Computed values

With r2SCAN+rVV10, we obtain for Sr-doped polar orthorhombic ZrO$_{2}$ (Pca2₁) with Sr on 3.12% of cation sites and charge-compensating vacancies on 1.56% of O sites (zero pressure, single Zr$_{31}$SrO$_{63}$ SQS realization, uniform (no nucleation or domain walls) switching through the tetragonal phase) a transition-state cell volume normalized per cation site of 34.25 Å3 and a calculated energy gap (at the transition state) of 4.17 eV. Calculations on the O-atom transfer MoO$_{3}$(g) + CO(g) → MoO$_{2}$(g) + CO$_{2}$(g) with transition-state theory with Eckart tunneling on r2SCAN-D4//ωB97X-D3(BJ) (remark: the same calculation in ωB97M-V missed its lab check on rates; in ωB97M-V at 300 °C it's limited by the products' separation, so only an upper bound; part of the path wasn't followed, so the barrier may be higher; needs a change of spin, so may be far slower; overstated, as the saddle lies below the reactants; the pair may be trapped as a complex) yield a log10 of the high-pressure-limit rate constant (cm³ molecule⁻¹ s⁻¹) for the singlet pathway at 100 °C of -11.8, a log10 of the high-pressure-limit rate constant (cm³ molecule⁻¹ s⁻¹) for the singlet pathway at 200 °C of -11.2, a log10 of the high-pressure-limit rate constant (cm³ molecule⁻¹ s⁻¹) for the singlet pathway at 300 °C of -10.8 and a log10 of the high-pressure-limit rate constant (cm³ molecule⁻¹ s⁻¹) for the singlet pathway at 400 °C of -10.5. With ωB97X-D3(BJ), we obtain for gaseous SnMe2F (name: fluorodimethyltin) a Hirshfeld charge on Sn of 0.50 e, a sum of Hirshfeld atomic charges within each CH3 ligand of -0.09 e, a Hirshfeld charge on F of -0.33 e, a Hirshfeld spin population ρ$_{spin}$(Sn) of 0.68, a Hirshfeld fragment spin population per methyl ligand of 0.14 and a Hirshfeld spin population ρ$_{spin}$(F) of 0.05. Calculations on a surface N atom (bonded to 3 Al, and to Al of the adsorbate; 1.7 Å below the adsorbate-free surface's top heavy atom) beside the adsorbed product of the step N-H* + AlMe2Cl → N-AlMeCl* + CH4 on AlN(10-10) with coadsorbed NH$_{2}$ and H, one on each first-layer Al and N atom, respectively (θ = 1.08 nm⁻²) with PBEsol ΔSCF on r2SCAN+rVV10 geometries (remark: its lab check passed, but had no case like this; the product may have lower forms) yield a N 1s binding energy (referenced to the vacuum level of the adsorbate-free surface, calibrated to one measured line) of 401.14 eV and a XPS chemical shift of N 1s from the substrate component of 0.19 eV. Calculations on missing N atom near the interface of a Si$_{4}$O$_{5}$N$_{2}$ film on Si(001) (at a depth of 3.0 Å in amorphous Si$_{4}$O$_{5}$N$_{2}$ from interface 2, 3-fold coordinated by Si) with HSE06 hybrid DFT (remark: one site in one model; the defect moves or rebonds away from this site) yield a net spin moment of the cell at charge +1 of 0.00 Bohr magnetons and a d(Si–Si), shortest across the vacancy in the +1 charge state of 2.96 angstrom. With transition-state theory on PBEsol with r2SCAN+rVV10's prefactor, we obtain for a single Au adatom on a pseudomorphic Au overlayer one atomic layer thick on Ru(0001) (remark: not checked against measurements; the added element's arrangement is assumed) a hopping rate per path in the easiest direction at 25 °C of 2.7e+10 s⁻¹. With harmonic transition-state theory on rev-vdW-DF2, we obtain for the reaction CH3CNCH3* → CH3NCCH2* + H* on Al/Ni-terminated NiAl(110) (remark: this method missed its lab check on barriers) a log10 of the forward rate constant in s⁻¹ at 200 °C of 2.7, a log10 of the forward rate constant in s⁻¹ at 300 °C of 4.4, a log10 of the forward rate constant in s⁻¹ at 400 °C of 5.6 and a log10(k$_{rev}$/s⁻¹) at 300 °C, per site at unit coverages of 5.7. Calculations on an O atom (bonded to 2 In and 1 Zn; to 3 In and 1 Zn without the defect; 3.31 Å from the defect) at an O vacancy holding two H (charge +2; as one H on metal and a hydroxyl; the missing O was bonded to 1 In, 1 Ga and 2 Zn; nearest metals Zn at 1.7 Å, Ga at 2.0 Å, Zn at 2.1 Å, In at 3.0 Å and Ga at 3.4 Å) in amorphous 3:1:2 indium-gallium-zinc oxide with r2SCAN meta-GGA (remark: not checked against measurements; a learned potential made the glass; includes a lasting rearrangement of the glass; without the cell's charged background, about 0.2 eV higher per unit of positive charge; with the core hole its sign may differ) yield an initial-state O 1s core-level shift (CLS) from the mean O binding energy in the defect-free film of -0.24 eV and an initial-state O 1s core-level binding energy shift relative to the same atom in the defect-free structure of -0.47 eV. With optB88-vdW//r2SCAN+rVV10, we obtain for the reaction [C5H9O2]* + HfCl4 → Cl* + [C5H9O2]HfCl3 at a full inhibitor layer of pivalic acid (bound by tBuCOOH + NH2* → C5H9O2* + NH3; 3.4 per nm²), less one molecule per cell, on amorphous Si3N4 with 4.3 NH2 and 4.3 NH per nm² (1.16 nm² cell) (remark: not checked against measurements; its edge-sharing tetrahedra may be unusually reactive; one patch of a glass that a learned potential made; the slab has a lower form) a final-state energy with products adsorbed, relative to reactants at infinite separation of -0.54 eV and a reaction energy to the fully separated products, referenced to the separated reactants of 0.26 eV. Calculations on the reaction SiBr2Cl* → SiBr2* + Cl* on Si-terminated tetragonal WSi2(112) with harmonic transition-state theory on rev-vdW-DF2 (remark: this method missed its lab check on barriers) yield a log10 of the forward rate constant in s⁻¹ at 200 °C of 10.5, a log10 of the forward rate constant in s⁻¹ at 300 °C of 10.9, a log10 of the forward rate constant in s⁻¹ at 400 °C of 11.1 and a log10(k$_{rev}$/s⁻¹) at 300 °C, per site at unit coverages of 6.7. Calculations on the gas-phase dissociative ionization e⁻ + SiFClI2 → SiFI2⁺ + Cl + 2 e⁻ with ωB97M-V//ωB97X-D3(BJ) (remark: not checked against measurements) yield a minimum energy thermochemically required for the reaction at 0 K of 12.12 eV. Calculations on an O atom (neighbours Ga at 1.85 Å (which has 4 O), Ga at 1.85 Å (4 O), In at 2.21 Å (5 O); 3.04 Å from the defect) at an O vacancy (charge +1; the missing O was bonded to 1 In and 3 Zn; nearest metals Zn at 1.9 Å, Zn at 2.1 Å, In at 2.1 Å, Zn at 2.5 Å and Ga at 3.3 Å) in amorphous InGaZnO4 with r2SCAN meta-GGA (remark: a learned potential made the glass; it may ionize in a larger cell; this form is never the stable one in HSE06) yield a s-orbital spin population in the atom's PAW sphere of 0.004 electrons and a p component of the local spin magnetization in the PAW sphere of 0.033 electrons.